Calculations on GeSi5 (Imm2, #44) (uniaxial strain ∥ [010]: -0.75%) with PET-MAD-S 1.6 (machine-learned potential) yield a volume per atom of 20.5 A^3/atom.
Calculations on SOCl2 (P21/m, #11) with MACE-MPA-0+D3(BJ) (machine-learned potential) (remark: doubtful: it relaxed to a cell whose proportions differ from the given one's by over 8%) yield a volume per atom of 24.5 A^3/atom.
Calculations on MgCd2PClI2 (Pm, #6) with hybrid DFT (HSE06) yield a volume per atom of 34.2 A^3/atom.
Calculations on ZrPd5Ga (P4/mmm, #123) with DFT (r2SCAN) yield a volume per atom of 16.1 A^3/atom.
Calculations on AgCu7 (P4/mmm) with AM05 yield a volume per atom of 12.1 A^3/atom.
Calculations on CaLiLuIn (F-43m, #216) with BEEF-vdW yield a volume per atom of 26.7 A^3/atom.
With DFT (r2SCAN), we obtain for SnHfSi2O8 (C2/m, #12) a volume per atom of 10.0 A^3/atom.
With MACE-MPA-0 (machine-learned potential), we obtain for Cs3Ta2BiO9 (P-3m1, #164) a volume per atom of 16.0 A^3/atom.
Calculations on ordered Hg0.6Zn0.4Te (I-4m2, #119) with PET-OMAD-S+D3(BJ) (machine-learned potential) yield a volume per atom of 30.7 A^3/atom.
Calculations on Cu2MgGeSSe3 (Cm, #8) (2 GPa) with PET-OMat-S (machine-learned potential) yield a volume per atom of 21.6 A^3/atom.
With r2SCAN+SOC, we obtain for ordered Mo0.25W0.75 (Immm, #71) (under biaxial strain of -2% in the (010) plane) a volume per atom of 15.5 A^3/atom.
Calculations on La3ZnCd (Cmcm, #63) with DFT-PBEsol yield a volume per atom of 28.0 A^3/atom.